DFT results

Task: estimate the r²SCAN result for the (010) surface of ErMoB4 (Pbam) (ending in B over B and Er).
Answer: WF 4.45 eV

Q: What does r²SCAN give for the (100) surface of CmPt2 (Fd-3m) (top layer a half-occupied layer of Cm, then 2 Pt)?
A: The WF is 3.43 eV.

Q: What does r²SCAN give for the (101) surface of ScPd5S (P4/mmm) (ending in Pd over Pd and ScS)?
A: The WF is 4.29 eV.

Q: What does r²SCAN give for the (111) surface of Al18Mo2Mg3 (Fd-3m) (top layer 3 Al, then 3 Al and Mg)?
A: The WF is 4.44 eV.

Task: estimate the r2SCAN+rVV10 result for the (100) surface of CrAuTe4 (P2/m) (top layer Te, then Te and AuCr).
Answer: WF 5.49 eV

Task: estimate the r²SCAN result for the (100) surface of OsNiBa2O6 (Fm-3m) (top layer Ba2O2, then NiOsO4).
Answer: WF 2.64 eV

Task: estimate the r²SCAN result for the (001) surface of ZrIn (P4/mmm) (ending in In over Zr).
Answer: WF 4.01 eV

Q: What does r²SCAN give for the (111) surface of Ta4CN3 (Pm-3m) (top layer 4 Ta, then CN3)?
A: The WF is 4.91 eV.

Q: What does r²SCAN give for the (001) surface of La16Ni8O33 (I-4) (ending in O over 4 O)?
A: The WF is 3.97 eV.

Q: What does r²SCAN give for the (10-11) surface of ε-tantalum nitride (P-62m) (top layer N, then Ta)?
A: The WF is 4.01 eV.
In the lab, TaN (phase not stated) shows a work function of 4.3 eV (film, approximate, gate metal).

Q: What does r²SCAN give for the (101) surface of TbNi2B2C (I4/mmm) (ending in Tb over Ni)?
A: The WF is 2.47 eV.

Task: estimate the r²SCAN result for the (10-10) surface of GaNiU (P-62m) (top layer Ga, then Ni).
Answer: WF 4.18 eV

Task: estimate the r²SCAN result for the (100) surface of AuCu4Dy (F-43m) (top layer a half-occupied layer of Cu, then Au).
Answer: WF 4.31 eV

Q: What does r²SCAN give for the (101) surface of Al4Fe8U (I4/mmm) (top layer Fe, then Al)?
A: The WF is 4.39 eV.

Q: What does r²SCAN give for the (10-10) surface of AlPtHf (P-62c) (top layer Hf, then Hf and 2 Pt)?
A: The WF is 4.09 eV.

Task: estimate the r²SCAN result for the (111) surface of TlLa3C (Pm-3m) (top layer a half-occupied layer of C, then La3Tl).
Answer: WF 2.90 eV